Simulation summary

Within full matrix elements in PBEsol, on HSE06's bands, wurtzite aluminum monophosphide (carriers: holes) is found to have a hole mobility from full matrix elements of 100 cm²/(V s).
the potassium sodium lithium telluride K₇Na₂LiTe (space group P-6m2) was studied in DFT-r2SCAN, where its magnetic moment equals 0.00 μB per atom.